formula & symmetry & case & theory & energy relative to the unstrained cell [meV/atom] & mean in-plane stress, positive in tension [GPa] \\
\hline
FeAs4 & C2/c & +4.5% biaxial strain in the (100) plane & PBEsol & 46.30 & 8.555 \\